When SrAl4O7 (C2/c) is measured, the optical gap is 5.11 eV (powder, doped with 15% Dy3+, combustion synthesis, UV absorption). With HSE06, we obtain for SrAl₄O₇ (strontium dialuminate) [C2/c] a theoretical Eg (direct) of 5.59 eV.

With r2SCAN+rVV10, we obtain for Cs₂TlBiCl₆ [Fm-3m] a theoretical Eg (direct) of 2.16 eV.